When the calcium tin oxide CaSn2O5 (C2/c, #15) is calculated with MS1, the average volume per atom is 14.4 A^3/atom.
When the magnesium zinc gallium oxide MgZn2Ga2O6 (R3m, #160) is calculated with r2SCAN+D3(BJ), the average electron effective mass is 0.26 m_e.
When Bi2Te2O7 (C2/m) is calculated with MACE-MPA-0 (machine-learned potential), the average volume per atom is 17.5 A^3/atom.
We ran DFT (r2SCAN) on AlSiO3 (P-31m, #162) and found that its ΔE_f is -2.77 eV/atom.
When SrSn2Ge2 (P-3m1) is calculated with DFT (PBEsol), the lowest zone-center optical phonon frequency (negative if imaginary) is 71.53 cm⁻¹, the ab-plane electron-phonon resistivity at 300 K is 21.99 μΩ-cm, the c-axis resistivity due to electron-phonon scattering at 300 K is 157.9 μΩ-cm, the total EPC strength λ is 0.403 and the electron mean free path λ (300 K) is 8.721 nm.
We ran PET-OMAD-S (machine-learned potential) on CsRbBi2S4 (C2) (remark: without LO-TO splitting) and found that its top zone-centre optical mode is 293 cm⁻¹.
We ran DFT (PBEsol) on the lead arsenide Pb3As4 (P-43m, #215) and found that its average volume per atom is 28.6 A^3/atom.
When Ru2PtAl3 intermetallic (Cmmm, #65) (under an applied pressure of 3 GPa) is calculated with HSE03, the lowest zone-center optical phonon frequency (negative if imaginary) is 115.2 cm⁻¹.
We ran DFT (r2SCAN) on B6N2P2SbAs (P1, #1) and found that its lowest zone-center optical phonon frequency (negative if imaginary) is 162.6 cm⁻¹.
When the copper cadmium gallium telluride CuCdGaTe3 (Cm, #8) is calculated with MACE-MPA-0 (machine-learned potential), the ΔE_f is -0.36 eV/atom.
When HgB2C8N8 (P-3m1) (-3% biaxial strain in the (0001) plane) is calculated with HSE06+D3, the calculated lowest direct bandgap is 6.385 eV, the E_strain is 4.329 meV atom⁻¹ and the average in-plane stress (tensile positive) is -1.234 GPa.
We ran SevenNet-0 (machine-learned potential) on SnGeSi6 (Pmm2, #25) (sheared by +3% between the [010] and [001] axes) (remark: without LO-TO splitting) and found that its top zone-centre optical mode is 421 cm⁻¹.